Computed values

With HSE06+D3(BJ), we obtain for trigonal HfTi2Te6 (hafnium titanium telluride) (P-31m) a C33 of 71.42 GPa, a C44 of 31.44 GPa and a ν_VRH of 0.189.
With hybrid DFT (HSE06), we obtain for hexagonal GdCuO2 (gadolinium copper oxide) (P6_3/mmc) a C33 of 260.9 GPa, a C44 of 14.47 GPa, a largest local magnetic moment (spin contribution) of 6.936 μB and a ν_VRH of 0.366.
Calculations on tetragonal LaMo2Ge2C (P4/mmm) with hybrid DFT (HSE06) yield a C33 of 281.5 GPa, a C44 of 92.16 GPa, a ν_VRH of 0.246, a polycrystalline longitudinal sound velocity of 6.236 km/s, a polycrystalline transverse sound velocity of 3.619 km/s and a ΘD (elastic) of 467.4 K.
Calculations on tetragonal CdAgPt2In2 intermetallic (P-4m2) with hybrid DFT (HSE06) yield a C33 of 111.6 GPa, a C44 of 4.21 GPa, a ν_VRH of 0.463, a polycrystalline longitudinal sound velocity of 3.120 km/s, a polycrystalline transverse sound velocity of 0.816 km/s and a ΘD (elastic) of 99.66 K.
Calculations on tetragonal Nb3Ru4Cu intermetallic (I4/mmm) with hybrid DFT (HSE06) yield a C33 of 406.0 GPa, a C44 of 122.8 GPa, a ν_VRH of 0.291, a polycrystalline longitudinal sound velocity of 6.355 km/s, a polycrystalline transverse sound velocity of 3.450 km/s and a ΘD (elastic) of 466.1 K.
With DFT (PBEsol), we obtain for rhombohedral BaPtCuZn intermetallic (R3m) a C33 of 94.69 GPa, a C44 of 13.51 GPa, an orientationally averaged unscreened plasma frequency of 4.104 eV, a ħω_p,ab of 4.726 eV, an ωp ∥ c of 2.419 eV and an orientation-averaged ρλ product of 19.06 10⁻¹⁶ Ω m².
Calculations on tetragonal Ca3Pt4Zn intermetallic (I4/mmm) with DFT (PBEsol) yield a C33 of 144.3 GPa, a C44 of 47.69 GPa, a ν_VRH of 0.371, a polycrystalline longitudinal sound velocity of 3.555 km/s, a polycrystalline transverse sound velocity of 1.608 km/s and a ΘD (elastic) of 205.4 K.
Calculations on tetragonal ScZr4TaSi4 (scandium zirconium tantalum silicide) (P4/m) with DFT (PBEsol) yield a C33 of 212.6 GPa, a C44 of 118.8 GPa, a ν_VRH of 0.231, a polycrystalline longitudinal sound velocity of 6.434 km/s, a polycrystalline transverse sound velocity of 3.805 km/s and a ΘD (elastic) of 481.2 K.
Calculations on tetragonal MgHfGa6 intermetallic (P4/mmm) with DFT (PBEsol) yield a C33 of 137.3 GPa, a C44 of 35.73 GPa, a ν_VRH of 0.309, a polycrystalline longitudinal sound velocity of 4.115 km/s, a polycrystalline transverse sound velocity of 2.164 km/s and a ΘD (elastic) of 280.9 K.
With DFT (PBEsol), we obtain for trigonal MgYAu2Zn2 intermetallic (P-3m1) a C33 of 111.9 GPa, a C44 of 26.75 GPa, a ν_VRH of 0.334, a polycrystalline longitudinal sound velocity of 3.833 km/s, a polycrystalline transverse sound velocity of 1.912 km/s and a ΘD (elastic) of 241.7 K.
With DFT (PBEsol), we obtain for tetragonal TiNb2Mo5 intermetallic (I4/mmm) a C33 of 406.1 GPa, a C44 of 69.53 GPa, a ν_VRH of 0.331, a polycrystalline longitudinal sound velocity of 6.145 km/s, a polycrystalline transverse sound velocity of 3.091 km/s and a ΘD (elastic) of 411.5 K.
With DFT-LDA, we obtain for rhombohedral PbP2Te4 (R-3m) a C33 of 72.21 GPa, a C44 of 53.85 GPa, a ν_VRH of 0.234 and a hole effective mass (harmonic mean over directions) of 0.205 m0.
Calculations on hexagonal Mg4Pt2GaSi (magnesium platinum gallium silicide) (P-6m2) with DFT (PBEsol) yield a C33 of 166.8 GPa, a C44 of 57.02 GPa, a ν_VRH of 0.237, a polycrystalline longitudinal sound velocity of 5.168 km/s, a polycrystalline transverse sound velocity of 3.036 km/s and a ΘD (elastic) of 388.5 K.
Calculations on Ir2Cu3Al3 (P-62m) with DFT (PBEsol) yield a C33 of 314.1 GPa, a C44 of 76.56 GPa, a ν_VRH of 0.331, a polycrystalline longitudinal sound velocity of 5.049 km/s, a polycrystalline transverse sound velocity of 2.537 km/s and a ΘD (elastic) of 354.3 K.
Calculations on trigonal SrMg2PAs (P3m1) with vdW-DF3-opt1 yield a C33 of 96.95 GPa, a C44 of 45.65 GPa, a ν_VRH of 0.203, a polycrystalline longitudinal sound velocity of 5.657 km/s, a polycrystalline transverse sound velocity of 3.453 km/s and a ΘD (elastic) of 395.4 K.
With DFT (PBEsol), we obtain for TiW6 (R-3m) a C33 of 441.3 GPa, a C44 of 136.0 GPa, a ν_VRH of 0.308, a polycrystalline longitudinal sound velocity of 5.135 km/s, a polycrystalline transverse sound velocity of 2.707 km/s and a ΘD (elastic) of 360.7 K.
Calculations on tetragonal CaScSb (calcium scandium antimonide) (I4/mmm) with DFT (PBEsol) yield a C33 of 103.5 GPa, a C44 of 28.08 GPa, a ν_VRH of 0.259, a polycrystalline longitudinal sound velocity of 4.653 km/s, a polycrystalline transverse sound velocity of 2.655 km/s and a ΘD (elastic) of 294.0 K.
Calculations on rhombohedral CaMg2P2O8 (R-3) with DFT (PBEsol) yield a C33 of 80.18 GPa, a C44 of 45.45 GPa, a ν_VRH of 0.258, a polycrystalline longitudinal sound velocity of 6.679 km/s, a polycrystalline transverse sound velocity of 3.815 km/s and a ΘD (elastic) of 574.2 K.
Calculations on rhombohedral ZnBi2TiO6 (zinc bismuth titanium oxide) (R3) with DFT (PBEsol) yield a C33 of 127.2 GPa, a C44 of 28.84 GPa, a ν_VRH of 0.372, a polycrystalline longitudinal sound velocity of 4.122 km/s, a polycrystalline transverse sound velocity of 1.862 km/s and a ΘD (elastic) of 268.9 K.
Calculations on hexagonal MoSi2C3 (P6_3mc) with DFT (PBEsol) yield a C33 of 497.9 GPa, a C44 of 100.7 GPa, a ν_VRH of 0.256, a polycrystalline longitudinal sound velocity of 9.224 km/s, a polycrystalline transverse sound velocity of 5.281 km/s and a ΘD (elastic) of 783.5 K.
With DFT (PBEsol), we obtain for AuAsO4 (I-4) a C33 of 54.71 GPa, a C44 of 27.60 GPa, a ν_VRH of 0.236, a polycrystalline longitudinal sound velocity of 3.749 km/s, a polycrystalline transverse sound velocity of 2.204 km/s and a ΘD (elastic) of 304.8 K.
With DFT (PBEsol), we obtain for tetragonal Hf4PtRh intermetallic (P4/mmm) a C33 of 196.1 GPa, a C44 of 83.13 GPa, an orientationally averaged unscreened plasma frequency of 4.634 eV, a ħω_p,ab of 4.762 eV, an ωp ∥ c of 4.368 eV and an orientation-averaged ρλ product of 11.40 10⁻¹⁶ Ω m².
Calculations on TiNiGe (P-62m) with hybrid DFT (HSE06) yield a C33 of 258.3 GPa, a C44 of 119.2 GPa, a highest Γ-point phonon frequency of the simulation cell of 318.3 cm^-1, a ν_VRH of 0.289, a polycrystalline longitudinal sound velocity of 6.290 km/s and a polycrystalline transverse sound velocity of 3.425 km/s.
Calculations on V3WAl2C2 (P3m1) with DFT (PBEsol) yield a C33 of 337.4 GPa, a C44 of 158.4 GPa, a ν_VRH of 0.209, a polycrystalline longitudinal sound velocity of 7.280 km/s, a polycrystalline transverse sound velocity of 4.417 km/s and a ΘD (elastic) of 633.7 K.
Calculations on trigonal ZrPt2Se6 (zirconium platinum selenide) (P-3m1) with rVV10 yield a C33 of 40.98 GPa, a C44 of 18.73 GPa and a ν_VRH of 0.249.
With rVV10, we obtain for trigonal Zr2TaSe4Te2 (P3m1) a C33 of 47.03 GPa, a C44 of 13.11 GPa and a ν_VRH of 0.245.
Calculations on rhombohedral B2PBi (R3m) with DFT (PBEsol) yield a C33 of 271.4 GPa, a C44 of 72.75 GPa, a ν_VRH of 0.203, a polycrystalline longitudinal sound velocity of 5.703 km/s, a polycrystalline transverse sound velocity of 3.483 km/s and a ΘD (elastic) of 457.9 K.
Calculations on SrZnO2 (P3121) with hybrid DFT (HSE06) yield a C33 of 136.3 GPa, a C44 of 35.47 GPa, a highest Γ-point phonon frequency of the simulation cell of 638.2 cm^-1, a ν_VRH of 0.346, a polycrystalline longitudinal sound velocity of 5.384 km/s and a polycrystalline transverse sound velocity of 2.611 km/s.
With DFT (PBEsol), we obtain for trigonal Na2ThAs2 (sodium thorium arsenide) (P-3m1) a C33 of 58.05 GPa, a C44 of 27.71 GPa, a ν_VRH of 0.245, a polycrystalline longitudinal sound velocity of 3.892 km/s, a polycrystalline transverse sound velocity of 2.262 km/s and a ΘD (elastic) of 252.6 K.
With DFT (PBEsol), we obtain for HfCuZn6 (P4/mmm) a C33 of 150.3 GPa, a C44 of 64.83 GPa, a ν_VRH of 0.315, a polycrystalline longitudinal sound velocity of 4.413 km/s, a polycrystalline transverse sound velocity of 2.293 km/s and a ΘD (elastic) of 314.6 K.
With hybrid DFT (HSE06), we obtain for trigonal BaIn2H2 (barium indium hydride) (P-3m1) a C33 of 43.74 GPa, a C44 of 30.25 GPa, a ν_VRH of 0.165, a polycrystalline longitudinal sound velocity of 3.638 km/s, a polycrystalline transverse sound velocity of 2.305 km/s and a ΘD (elastic) of 272.4 K.
Calculations on trigonal Rh2CoAl3 intermetallic (P-3m1) with DFT (PBEsol) yield a C33 of 369.9 GPa, a C44 of 99.28 GPa, an orientationally averaged unscreened plasma frequency of 4.527 eV, a ħω_p,ab of 4.520 eV, an ωp ∥ c of 4.542 eV and an orientation-averaged ρλ product of 17.03 10⁻¹⁶ Ω m².